Calculated properties

Compound, Space group, Method, Enthalpy of formation [eV atom⁻¹]
tetragonal intermetallic NbIn₅Al, P4/mbm, r2SCAN, 0.06